With LAK ΔSCF on r2SCAN geometries, we obtain for an O atom (neighbours Ga at 1.82 Å (which has 3 O), Zn at 1.95 Å (4 O), In at 2.18 Å (6 O); 2.9 Å from the defect) at interstitial H (charge -1; as H on metal; nearest metals Ga at 1.6 Å, Ga at 2.3 Å, In at 2.5 Å, Ga at 3.0 Å and Ga at 3.2 Å) in amorphous InGaZnO₄ cooled from the melt at 270 K/ps (remark: not checked against measurements; a learned potential made the glass; usually not the lowest form at this charge; without the cell's charged background, about 0.2 eV higher per unit of positive charge) a core-level O 1s binding-energy shift (relative to its element's mean in the defect-free film) of -0.20 eV.